the Mn impurity in the coherent twin boundary (Σ3 [1-10](111) symmetric tilt) of FCC Ir (solute in place of Ir, solute density per area 1.3 nm⁻²) was studied in LDA + Landauer transport (remark: the same calculation in r2SCAN missed its lab check on pure metals' clean boundaries; what a magnetic solute adds depends strongly on the functional; may not be converged), where its ΔRA relative to the clean boundary equals 0.0483 fΩ m², its specific resistance equals 0.144 fΩ m², its average electron reflection coefficient equals 21.7 % and its Landauer G/A equals 1.506 ×10¹⁵ S/m².
The Bi(Si) defect in tetragonal HfO4Si [I41/amd] was studied in HSE06 (remark: a further charge may be stable; the carriers may be the host's own; a charge may not be stable; this method missed its lab check), where its lowest stable charge state equals -5 e.
an intermediate species in the vapor-phase ligand exchange of Rh(CH3)3F3 with Al(CH3)3 producing Rh(CH3)4F2 and Al(CH3)2F (doublet, whose only reacting bonds are the old Rh-F and the new Al-F) was studied in PBE0-D3(BJ)//ωB97X-D3(BJ) (remark: not checked against measurements; a species has a lower, rearranged form), where its enthalpy change from the free reactants at 298 K equals -310.2 kJ mol⁻¹.
A surface Ru atom (bonded to H and 9 Ru, and to C and Mo of the adsorbate; 1.1 Å below the adsorbate-free surface's top heavy atom) beside intact adsorbed Mo(C6H6)2 on Ru(0001), with a quarter layer of O in hcp hollows (2×2) (coverage 0.99 per nm²) was studied in r2SCAN on r2SCAN+rVV10 geometries (remark: partly dissociated, with a bond stretched by over 18%; at best metastable, as a reacted form is lower; a bond of the surface opens), where its Bader charge on Ru in the ground state equals 0.03 e and its Bader charge of Ru with the core hole (hole charge included) equals -0.24 e.
Within r2SCAN+rVV10, a hydroxylated β-Ga2O3(010) slab with terminal and bridging OH densities of 5.8 and 5.8 nm⁻², respectively, plus 2.9 adsorbed HF per nm² (1.37 nm² supercell) (remark: the starting surface has a lower form) is found to have a VBM of the upper half of the slab vs. vacuum of -6.96 eV and a lowest empty level of the top half of the slab, measured from vacuum of -3.42 eV.
An O atom (bonded to 1 In and 2 Ga; 2.59 Å from the defect) at an O vacancy holding two H (charge +2; as one H on metal and a hydroxyl; the missing O was bonded to 1 In and 2 Ga; nearest metals Ga at 1.8 Å, In at 2.2 Å, Ga at 2.5 Å, Ga at 3.4 Å and Ga at 3.8 Å) in amorphous InGaZnO_x (In/Ga/Zn molar ratio 2/3/1) was studied in r²SCAN (remark: such values missed their lab check; a learned potential made the glass), where its ¹⁷O C_Q equals 4.23 MHz and its ηQ equals 0.89.
An ordered monolayer of the carboxylic acid C12H25NO2 (R-COOH → RCOO* + ½ H2, R = 11-aminoundecyl) on adsorbate-free Au(111) surface (molecules packed at 4.58 per nm², 1 to a cell) was studied in optB88-vdW on rev-vdW-DF2 geometries (remark: not checked against measurements; without the herringbone reconstruction), where its reaction energy per molecule relative to the uncoated surface and gas-phase molecules (negative = favorable) equals -1.18 eV.
The reaction O-H* + O-Ta(OH)4* → (O)2Ta(OH)3* + H2O (condensation; following O-H* + TaCl5 → O-TaCl4* + HCl and then O-TaCl4* + H2O → O-TaCl3(OH)* + HCl and then O-TaCl3(OH)* + H2O → O-TaCl2(OH)2* + HCl and then O-TaCl2(OH)2* + H2O → O-TaCl(OH)3* + HCl and then O-TaCl(OH)3* + H2O → O-Ta(OH)4* + HCl; the grafted Ta is bonded to one O and two OH of the surface) on hydroxylated α-Al2O3(0001), with 15.3 bridging OH per nm² (1.37 nm² cell) was studied in r2SCAN+rVV10, where its ZPE correction to the forward activation energy equals -0.10 eV and its ZPE change from reactants to separated products equals -0.13 eV.
Br trapped at a vacancy of Al in TiAl [P4/mmm] (Br next to 8 Ti and 4 Al) was studied in r²SCAN (remark: not checked against measurements; run without spin, though r2SCAN would give the crystal moments), where its binding energy of interstitial bromine to the vacancy excluding ZPE (positive for attraction) equals 4.70 eV and its E_bind(Br_i–vacancy) incl. ZPE (attraction positive) equals 4.72 eV.
The band of the Ga-O stretch of O bonded to Ga and W (one mode per cell) at the reacting site after the step O-H* + WF6 → O-WF5* + HF on amorphous InGaZnO4 with 6.9 OH per nm² (1.2 nm² cell) was studied in PBEsol (remark: such values missed their lab check in r2SCAN+rVV10; one small patch, and a learned potential made the glass; the product may have lower forms; less sure, as it couples to atoms that were held), where its harmonic vibrational wavenumber ν̃ equals 444 cm-1.
Within DD-PBE0 on HSE06 geometries, Zn(Ga)–Be(Ga) in wurtzite GaN [P63mc] (spin-1/2 center with charge -1 and roughly C1 symmetry) is found to have a N↑ − N↓ summed over all Be atoms of 0.00 electrons, a N↑ − N↓ summed over all Ga atoms of 0.00 electrons, a N↑ − N↓ summed over all N atoms of 0.97 electrons and a N↑ − N↓ summed over all Zn atoms of 0.04 electrons.
Within LAK on r2SCAN geometries, an In atom (bonded to 6 O; 2.79 Å from the defect) at an O vacancy with one H 3.3 Å away (charge -1; as H on metal; the missing O was bonded to 3 In and 1 Zn; the metals nearest to the vacant site are In at 1.7 Å, In at 2.1 Å, In at 2.5 Å, In at 2.7 Å and Zn at 3.7 Å) in amorphous In-Ga-Zn oxide (In:Ga:Zn = 3:1:2) (remark: such values missed their lab check, which had only other elements; a learned potential made the glass; it may ionize in a larger cell; metals trap two of the electrons, and in HSE06 such forms are almost never as stable as charge +1) is found to have a ¹¹⁵In NMR quadrupolar coupling parameter C_Q of -174 MHz.